GW (G₀W₀@PBE) run on HfPtSi (space group F-43m), +3% uniaxial strain along [001] finished: calculated smallest valence-to-conduction band gap at the same k-point = 2.203 eV
PBEsol run on high quartz (silica) finished: ΔE (vs. P3221 phase) = 5.44 meV atom⁻¹
PBE run on RuNi3Ge2Si2 (space group Pm), -1% biaxial strain in the (001) plane finished: volume = 13.3 Å³/atom
TPSS run on BaCdFSb (space group P4/nmm) (remark: doubtful: it includes the strain energy of another functional's geometry) finished: ΔH_f = -1.81 eV per atom
PBE run on HgZnSSe (space group R3m), +3% biaxial strain in the (0001) plane finished: ΔE vs. the undeformed cell = 10.63 meV atom⁻¹, average in-plane stress (σ_xx + σ_yy)/2 (tensile > 0) = 2.373 GPa
PBEsol run on BaCl2Na4S2 (space group P4/mmm) finished: calculated smallest valence-to-conduction band gap at the same k-point = 2.360 eV
HSE06@PBE run on cubic perovskite cesium cadmium fluoride finished: calculated E_gap = 5.34 eV
MACE-MPA-0 (machine-learned potential) run on Pt3Fe (space group Pm-3m), on the lattice of Ni3Fe finished: lowest optical-branch frequency at the BZ center (negative for an imaginary mode) = 195.2 cm^-1
r²SCAN run on Ag2Al3 (space group P-3m1) (remark: without LO-TO splitting) finished: ω_max(Γ) = 299 cm^-1
PBEsol run on GeS2Sc2Te2 (space group Cm), under 4 GPa finished: volume = 22.6 Å³/atom
PBE run on HfNb3Si8 (space group C222) finished: ρ = 6.258 g/cm^3, mean distance to the closest neighbouring atom = 2.579 angstrom, unit-cell edge length a = 4.873 angstrom, unit cell dimension b = 8.755 angstrom, lattice constant c = 8.482 angstrom, average Nb-site bond length (first coordination sphere) = 2.858 angstrom
PBE run on TaW6 (space group Fmmm), +2% biaxial strain in the (010) plane finished: unit-cell edge length a = 3.259 angstrom, unit cell dimension b = 4.453 angstrom, lattice constant c = 32.27 angstrom, ρ = 18.21 g/cm^3, mean distance to the closest neighbouring atom = 2.759 angstrom, minimum distance from Ta to its nearest neighbors = 2.759 angstrom
PBEsol run on Ni2CuAl3 (space group Pm), +1.5% biaxial strain in the (100) plane finished: unit-cell edge length a = 4.338 angstrom, unit cell dimension b = 2.831 angstrom, lattice constant c = 6.248 angstrom, ρ = 5.684 g/cm^3, mean distance to the closest neighbouring atom = 2.456 angstrom, minimum distance from Cu to its nearest neighbors = 2.504 angstrom
PBE run on C3TaTi2 (space group Immm) finished: unit-cell edge length a = 3.103 angstrom, unit cell dimension b = 4.392 angstrom, lattice constant c = 9.303 angstrom, ρ = 8.192 g/cm^3, mean distance to the closest neighbouring atom = 2.182 angstrom, minimum distance from Ti to its nearest neighbors = 2.174 angstrom
r²SCAN run on C4NbTa2V (space group Pmm2), -1.5% axial strain in the [100] direction finished: calculated E_gap = 0.00 eV
PBE+D3(BJ) run on scandium aluminate (space group R3m) finished: hole effective mass (harmonic mean over directions) = 1.171 m0
PBEsol run on beta-LiPb (space group Pm-3m) finished: DOS near E_F (about ±0.2 eV) = 0.342 states/eV per atom, Fermi velocity averaged over the Fermi surface = 13.97 10⁵ m/s
r²SCAN run on Al2CoNbNi2 (space group Amm2) finished: DOS near E_F (about ±0.2 eV) = 0.535 states/eV per atom
PBEsol run on C5Nb3Ta2 (space group P-6m2) finished: ΔH_f = -0.23 eV per atom
PBE run on HfO6Pb2Ti (space group Pmm2) finished: d_max from Pb to its first coordination shell = 2.925 angstrom
PBEsol run on Ge11Si4Sn (space group Pm), biaxial ε_∥ = +2%, (010) plane finished: volume = 23.5 Å³/atom
HSE03 run on ScInGa2O6 (space group R3) finished: calculated E_gap = 3.90 eV
PBEsol run on BaO6PbTi2 (space group Amm2), biaxial ε_∥ = +1.5%, (001) plane finished: ΔE vs. the undeformed cell = 5.463 meV atom⁻¹, average in-plane stress (σ_xx + σ_yy)/2 (tensile > 0) = 4.792 GPa
HSE06@PBE run on BaO6SrZr2 (space group Amm2), biaxial ε_∥ = +4.5%, (001) plane finished: calculated smallest valence-to-conduction band gap at the same k-point = 4.861 eV
PBEsol run on γ-CuBr (space group F-43m) finished: unit-cell edge length a = 5.611 angstrom, ρ = 5.393 g/cm^3, mean distance to the closest neighbouring atom = 2.430 angstrom [observed: a = 5.69 Å (zinc blende, 300 K, X-ray diffraction), density = 5.05 g/cm³]
PBEsol run on iron(III) tantalate (space group F222), +1.6% axial strain in the [100] direction finished: magnetization M = 0.00 Bohr magnetons per atom
SevenNet-l3i5+D3(BJ) (machine-learned potential) run on AlSbSe2Te (space group R3m) finished: volume = 24.9 Å³/atom
LDA (VWN) run on D0a NbNi3, biaxial ε_∥ = +2.4%, (010) plane finished: DOS near E_F (about ±0.2 eV) = 0.655 states/eV per atom
GFN1-xTB (tight binding) run on CSi3 (space group Cmcm) finished: volume = 16.1 Å³/atom
r²SCAN run on Cd3STe2 (space group Cm), at 1 GPa finished: d_max from S to its first coordination shell = 2.612 angstrom, dilatation ΔV/V = -2.079 %
rev-vdW-DF2 run on MoTe4W (space group P-6m2), under 1.5 GPa finished: volume = 24.5 Å³/atom
GLLB-SC run on BaSrTi2O6 (space group Fm-3m), +0.5% biaxial strain in the (001) plane (remark: doubtful) finished: hole effective mass (harmonic mean over directions) = 1.749 m0